TiSn2O4 (space group P4_2/mbc) | r2SCAN meta-GGA | lattice thermal conductivity along a at 300 K by the Boltzmann equation in r2SCAN 2.14 W/(m K) | lattice thermal conductivity along b at 300 K by the Boltzmann equation in r2SCAN 2.14 W/(m K) | lattice thermal conductivity along c at 300 K by the Boltzmann equation in r2SCAN 5.74 W/(m K) | free path beyond which half of the heat is carried at 300 K by the Boltzmann equation in r2SCAN 24.7 nm | mean lattice thermal conductivity with one isotope of each element at 300 K by the Boltzmann equation in r2SCAN 3.38 W/(m K) | share of the heat-carrying phonons' scattering that is by four-phonon collisions at 300 K by the Boltzmann equation in r2SCAN 13.0 %
Cd4SiSe6 (space group Cc) | r2SCAN+rVV10 | lattice thermal conductivity along a at 300 K by the Boltzmann equation in r2SCAN 0.97 W/(m K) | lattice thermal conductivity along b at 300 K by the Boltzmann equation in r2SCAN 0.83 W/(m K) | lattice thermal conductivity along c at 300 K by the Boltzmann equation in r2SCAN 1.06 W/(m K) | free path beyond which half of the heat is carried at 300 K by the Boltzmann equation in r2SCAN 71.4 nm | mean lattice thermal conductivity with one isotope of each element at 300 K by the Boltzmann equation in r2SCAN 0.97 W/(m K) | share of the heat-carrying phonons' scattering that is by four-phonon collisions at 300 K by the Boltzmann equation in r2SCAN 23.0 %
MgAl2S4 (magnesium thioaluminate) (space group P-3m1) | r2SCAN+rVV10 | lattice thermal conductivity along a at 300 K by the Boltzmann equation in r2SCAN 26.62 W/(m K) | lattice thermal conductivity along b at 300 K by the Boltzmann equation in r2SCAN 26.62 W/(m K) | lattice thermal conductivity along c at 300 K by the Boltzmann equation in r2SCAN 3.08 W/(m K) | free path beyond which half of the heat is carried at 300 K by the Boltzmann equation in r2SCAN 58.1 nm | mean lattice thermal conductivity with one isotope of each element at 300 K by the Boltzmann equation in r2SCAN 19.01 W/(m K) | share of the heat-carrying phonons' scattering that is by four-phonon collisions at 300 K by the Boltzmann equation in r2SCAN 5.5 %
Mg2Ge2Sb3P (space group C2) | r2SCAN meta-GGA | lattice thermal conductivity along a at 300 K by the Boltzmann equation in r2SCAN 8.26 W/(m K) | lattice thermal conductivity along b at 300 K by the Boltzmann equation in r2SCAN 8.30 W/(m K) | lattice thermal conductivity along c at 300 K by the Boltzmann equation in r2SCAN 7.42 W/(m K) | free path beyond which half of the heat is carried at 300 K by the Boltzmann equation in r2SCAN 165.3 nm | mean lattice thermal conductivity with one isotope of each element at 300 K by the Boltzmann equation in r2SCAN 8.15 W/(m K) | share of the heat-carrying phonons' scattering that is by four-phonon collisions at 300 K by the Boltzmann equation in r2SCAN 11.0 %
Mg2ZnSe2S (space group Cmc21) | r2SCAN+rVV10 | lattice thermal conductivity along a at 300 K by the Boltzmann equation in r2SCAN 9.38 W/(m K) | lattice thermal conductivity along b at 300 K by the Boltzmann equation in r2SCAN 10.20 W/(m K) | lattice thermal conductivity along c at 300 K by the Boltzmann equation in r2SCAN 10.59 W/(m K) | free path beyond which half of the heat is carried at 300 K by the Boltzmann equation in r2SCAN 135.8 nm | mean lattice thermal conductivity with one isotope of each element at 300 K by the Boltzmann equation in r2SCAN 10.44 W/(m K) | share of the heat-carrying phonons' scattering that is by four-phonon collisions at 300 K by the Boltzmann equation in r2SCAN 11.7 %
RbScO2 (space group R-3m) | r2SCAN meta-GGA | lattice thermal conductivity along a at 300 K by the Boltzmann equation in r2SCAN 9.84 W/(m K) | lattice thermal conductivity along b at 300 K by the Boltzmann equation in r2SCAN 9.84 W/(m K) | lattice thermal conductivity along c at 300 K by the Boltzmann equation in r2SCAN 6.07 W/(m K) | free path beyond which half of the heat is carried at 300 K by the Boltzmann equation in r2SCAN 16.9 nm | mean lattice thermal conductivity with one isotope of each element at 300 K by the Boltzmann equation in r2SCAN 8.64 W/(m K) | share of the heat-carrying phonons' scattering that is by four-phonon collisions at 300 K by the Boltzmann equation in r2SCAN 10.1 %
TlCuHfSe3 (space group Cmcm) | r2SCAN meta-GGA | lattice thermal conductivity along a at 300 K by the Boltzmann equation in r2SCAN 1.41 W/(m K) | lattice thermal conductivity along b at 300 K by the Boltzmann equation in r2SCAN 0.33 W/(m K) | lattice thermal conductivity along c at 300 K by the Boltzmann equation in r2SCAN 1.03 W/(m K) | free path beyond which half of the heat is carried at 300 K by the Boltzmann equation in r2SCAN 3.6 nm | mean lattice thermal conductivity with one isotope of each element at 300 K by the Boltzmann equation in r2SCAN 0.93 W/(m K) | share of the heat-carrying phonons' scattering that is by four-phonon collisions at 300 K by the Boltzmann equation in r2SCAN 20.3 %
Ga2SiS (space group I-42d) | r2SCAN meta-GGA | lattice thermal conductivity along a at 300 K by the Boltzmann equation in r2SCAN 12.95 W/(m K) | lattice thermal conductivity along b at 300 K by the Boltzmann equation in r2SCAN 12.95 W/(m K) | lattice thermal conductivity along c at 300 K by the Boltzmann equation in r2SCAN 13.41 W/(m K) | free path beyond which half of the heat is carried at 300 K by the Boltzmann equation in r2SCAN 180.1 nm | mean lattice thermal conductivity with one isotope of each element at 300 K by the Boltzmann equation in r2SCAN 13.29 W/(m K) | share of the heat-carrying phonons' scattering that is by four-phonon collisions at 300 K by the Boltzmann equation in r2SCAN 8.8 %
MgIn10O16 (space group R3m) | r2SCAN meta-GGA | lattice thermal conductivity along a at 300 K by the Boltzmann equation in r2SCAN 7.93 W/(m K) | lattice thermal conductivity along b at 300 K by the Boltzmann equation in r2SCAN 7.93 W/(m K) | lattice thermal conductivity along c at 300 K by the Boltzmann equation in r2SCAN 5.78 W/(m K) | free path beyond which half of the heat is carried at 300 K by the Boltzmann equation in r2SCAN 86.2 nm | mean lattice thermal conductivity with one isotope of each element at 300 K by the Boltzmann equation in r2SCAN 7.22 W/(m K) | share of the heat-carrying phonons' scattering that is by four-phonon collisions at 300 K by the Boltzmann equation in r2SCAN 4.0 %
double perovskite Sr2LuBiO6 | r2SCAN meta-GGA | lattice thermal conductivity along a at 300 K by the Boltzmann equation in r2SCAN 3.79 W/(m K) | lattice thermal conductivity along b at 300 K by the Boltzmann equation in r2SCAN 3.69 W/(m K) | lattice thermal conductivity along c at 300 K by the Boltzmann equation in r2SCAN 3.83 W/(m K) | free path beyond which half of the heat is carried at 300 K by the Boltzmann equation in r2SCAN 38.2 nm | mean lattice thermal conductivity with one isotope of each element at 300 K by the Boltzmann equation in r2SCAN 3.81 W/(m K) | share of the heat-carrying phonons' scattering that is by four-phonon collisions at 300 K by the Boltzmann equation in r2SCAN 9.6 %
wurtzite magnesium telluride | r2SCAN meta-GGA | lattice thermal conductivity along a at 300 K by the Boltzmann equation in r2SCAN 15.07 W/(m K) | lattice thermal conductivity along b at 300 K by the Boltzmann equation in r2SCAN 15.07 W/(m K) | lattice thermal conductivity along c at 300 K by the Boltzmann equation in r2SCAN 18.24 W/(m K) | free path beyond which half of the heat is carried at 300 K by the Boltzmann equation in r2SCAN 112.5 nm | mean lattice thermal conductivity with one isotope of each element at 300 K by the Boltzmann equation in r2SCAN 17.00 W/(m K) | share of the heat-carrying phonons' scattering that is by four-phonon collisions at 300 K by the Boltzmann equation in r2SCAN 21.0 %
GaGeO3 (space group P-31m) | r2SCAN meta-GGA | lattice thermal conductivity along a at 300 K by the Boltzmann equation in r2SCAN 30.02 W/(m K) | lattice thermal conductivity along b at 300 K by the Boltzmann equation in r2SCAN 30.02 W/(m K) | lattice thermal conductivity along c at 300 K by the Boltzmann equation in r2SCAN 20.09 W/(m K) | free path beyond which half of the heat is carried at 300 K by the Boltzmann equation in r2SCAN 184.5 nm | mean lattice thermal conductivity with one isotope of each element at 300 K by the Boltzmann equation in r2SCAN 27.24 W/(m K) | share of the heat-carrying phonons' scattering that is by four-phonon collisions at 300 K by the Boltzmann equation in r2SCAN 3.0 %
Ca2V2O7 (calcium pyrovanadate) (space group C2/m) | r2SCAN meta-GGA | lattice thermal conductivity along a at 300 K by the Boltzmann equation in r2SCAN 4.13 W/(m K) | lattice thermal conductivity along b at 300 K by the Boltzmann equation in r2SCAN 3.14 W/(m K) | lattice thermal conductivity along c at 300 K by the Boltzmann equation in r2SCAN 3.53 W/(m K) | free path beyond which half of the heat is carried at 300 K by the Boltzmann equation in r2SCAN 10.1 nm | mean lattice thermal conductivity with one isotope of each element at 300 K by the Boltzmann equation in r2SCAN 3.63 W/(m K) | share of the heat-carrying phonons' scattering that is by four-phonon collisions at 300 K by the Boltzmann equation in r2SCAN 22.3 %
Zn5Te4Se (space group R3m) | r2SCAN meta-GGA | lattice thermal conductivity along a at 300 K by the Boltzmann equation in r2SCAN 10.31 W/(m K) | lattice thermal conductivity along b at 300 K by the Boltzmann equation in r2SCAN 10.31 W/(m K) | lattice thermal conductivity along c at 300 K by the Boltzmann equation in r2SCAN 9.43 W/(m K) | free path beyond which half of the heat is carried at 300 K by the Boltzmann equation in r2SCAN 147.4 nm | mean lattice thermal conductivity with one isotope of each element at 300 K by the Boltzmann equation in r2SCAN 10.31 W/(m K) | share of the heat-carrying phonons' scattering that is by four-phonon collisions at 300 K by the Boltzmann equation in r2SCAN 16.0 %
zircon-type praseodymium orthovanadate | r2SCAN meta-GGA | lattice thermal conductivity along a at 300 K by the Boltzmann equation in r2SCAN 8.35 W/(m K) | lattice thermal conductivity along b at 300 K by the Boltzmann equation in r2SCAN 8.35 W/(m K) | lattice thermal conductivity along c at 300 K by the Boltzmann equation in r2SCAN 11.17 W/(m K) | free path beyond which half of the heat is carried at 300 K by the Boltzmann equation in r2SCAN 44.0 nm | mean lattice thermal conductivity with one isotope of each element at 300 K by the Boltzmann equation in r2SCAN 9.30 W/(m K) | share of the heat-carrying phonons' scattering that is by four-phonon collisions at 300 K by the Boltzmann equation in r2SCAN 7.7 %
SrGa2(SeO3)4 (space group P-1) | r2SCAN meta-GGA | lattice thermal conductivity along a at 300 K by the Boltzmann equation in r2SCAN 3.07 W/(m K) | lattice thermal conductivity along b at 300 K by the Boltzmann equation in r2SCAN 2.10 W/(m K) | lattice thermal conductivity along c at 300 K by the Boltzmann equation in r2SCAN 2.20 W/(m K) | free path beyond which half of the heat is carried at 300 K by the Boltzmann equation in r2SCAN 26.7 nm | mean lattice thermal conductivity with one isotope of each element at 300 K by the Boltzmann equation in r2SCAN 2.44 W/(m K) | share of the heat-carrying phonons' scattering that is by four-phonon collisions at 300 K by the Boltzmann equation in r2SCAN 9.5 %
SrB2S4 (space group P2_1/c) | r2SCAN meta-GGA | lattice thermal conductivity along a at 300 K by the Boltzmann equation in r2SCAN 1.79 W/(m K) | lattice thermal conductivity along b at 300 K by the Boltzmann equation in r2SCAN 2.04 W/(m K) | lattice thermal conductivity along c at 300 K by the Boltzmann equation in r2SCAN 2.85 W/(m K) | free path beyond which half of the heat is carried at 300 K by the Boltzmann equation in r2SCAN 17.5 nm | mean lattice thermal conductivity with one isotope of each element at 300 K by the Boltzmann equation in r2SCAN 2.16 W/(m K) | share of the heat-carrying phonons' scattering that is by four-phonon collisions at 300 K by the Boltzmann equation in r2SCAN 8.3 %
antiperovskite Ca3BiN | r2SCAN meta-GGA | lattice thermal conductivity along a at 300 K by the Boltzmann equation in r2SCAN 5.12 W/(m K) | lattice thermal conductivity along b at 300 K by the Boltzmann equation in r2SCAN 5.12 W/(m K) | lattice thermal conductivity along c at 300 K by the Boltzmann equation in r2SCAN 5.12 W/(m K) | free path beyond which half of the heat is carried at 300 K by the Boltzmann equation in r2SCAN 9.2 nm | mean lattice thermal conductivity with one isotope of each element at 300 K by the Boltzmann equation in r2SCAN 5.18 W/(m K) | share of the heat-carrying phonons' scattering that is by four-phonon collisions at 300 K by the Boltzmann equation in r2SCAN 7.8 %
Y2SeO6 (space group P2_12_12_1) | r2SCAN meta-GGA | lattice thermal conductivity along a at 300 K by the Boltzmann equation in r2SCAN 4.96 W/(m K) | lattice thermal conductivity along b at 300 K by the Boltzmann equation in r2SCAN 5.13 W/(m K) | lattice thermal conductivity along c at 300 K by the Boltzmann equation in r2SCAN 5.10 W/(m K) | free path beyond which half of the heat is carried at 300 K by the Boltzmann equation in r2SCAN 52.5 nm | mean lattice thermal conductivity with one isotope of each element at 300 K by the Boltzmann equation in r2SCAN 5.09 W/(m K) | share of the heat-carrying phonons' scattering that is by four-phonon collisions at 300 K by the Boltzmann equation in r2SCAN 2.8 %
Cu2CdGeTe3S (space group Cm) | r2SCAN+rVV10 | lattice thermal conductivity along a at 300 K by the Boltzmann equation in r2SCAN 4.29 W/(m K) | lattice thermal conductivity along b at 300 K by the Boltzmann equation in r2SCAN 3.99 W/(m K) | lattice thermal conductivity along c at 300 K by the Boltzmann equation in r2SCAN 3.79 W/(m K) | free path beyond which half of the heat is carried at 300 K by the Boltzmann equation in r2SCAN 107.4 nm | mean lattice thermal conductivity with one isotope of each element at 300 K by the Boltzmann equation in r2SCAN 3.94 W/(m K) | share of the heat-carrying phonons' scattering that is by four-phonon collisions at 300 K by the Boltzmann equation in r2SCAN 14.7 %
MgZnS2 (space group P-4m2) | r2SCAN meta-GGA | lattice thermal conductivity along a at 300 K by the Boltzmann equation in r2SCAN 18.96 W/(m K) | lattice thermal conductivity along b at 300 K by the Boltzmann equation in r2SCAN 18.96 W/(m K) | lattice thermal conductivity along c at 300 K by the Boltzmann equation in r2SCAN 15.10 W/(m K) | free path beyond which half of the heat is carried at 300 K by the Boltzmann equation in r2SCAN 99.4 nm | mean lattice thermal conductivity with one isotope of each element at 300 K by the Boltzmann equation in r2SCAN 18.61 W/(m K) | share of the heat-carrying phonons' scattering that is by four-phonon collisions at 300 K by the Boltzmann equation in r2SCAN 9.0 %
Ba3ZnO4 (space group R-3c) | r2SCAN meta-GGA | lattice thermal conductivity along a at 300 K by the Boltzmann equation in r2SCAN 1.91 W/(m K) | lattice thermal conductivity along b at 300 K by the Boltzmann equation in r2SCAN 1.91 W/(m K) | lattice thermal conductivity along c at 300 K by the Boltzmann equation in r2SCAN 1.89 W/(m K) | free path beyond which half of the heat is carried at 300 K by the Boltzmann equation in r2SCAN 13.3 nm | mean lattice thermal conductivity with one isotope of each element at 300 K by the Boltzmann equation in r2SCAN 1.91 W/(m K) | share of the heat-carrying phonons' scattering that is by four-phonon collisions at 300 K by the Boltzmann equation in r2SCAN 9.9 %
Cs3AuGe4 (space group Pmmn) | r2SCAN meta-GGA | lattice thermal conductivity along a at 300 K by the Boltzmann equation in r2SCAN 0.36 W/(m K) | lattice thermal conductivity along b at 300 K by the Boltzmann equation in r2SCAN 0.28 W/(m K) | lattice thermal conductivity along c at 300 K by the Boltzmann equation in r2SCAN 0.58 W/(m K) | free path beyond which half of the heat is carried at 300 K by the Boltzmann equation in r2SCAN 12.1 nm | mean lattice thermal conductivity with one isotope of each element at 300 K by the Boltzmann equation in r2SCAN 0.41 W/(m K) | share of the heat-carrying phonons' scattering that is by four-phonon collisions at 300 K by the Boltzmann equation in r2SCAN 17.1 %
ZnBe3O4 (space group I-42m) | r2SCAN meta-GGA | lattice thermal conductivity along a at 300 K by the Boltzmann equation in r2SCAN 39.14 W/(m K) | lattice thermal conductivity along b at 300 K by the Boltzmann equation in r2SCAN 39.14 W/(m K) | lattice thermal conductivity along c at 300 K by the Boltzmann equation in r2SCAN 41.07 W/(m K) | free path beyond which half of the heat is carried at 300 K by the Boltzmann equation in r2SCAN 141.4 nm | mean lattice thermal conductivity with one isotope of each element at 300 K by the Boltzmann equation in r2SCAN 41.89 W/(m K) | share of the heat-carrying phonons' scattering that is by four-phonon collisions at 300 K by the Boltzmann equation in r2SCAN 3.0 %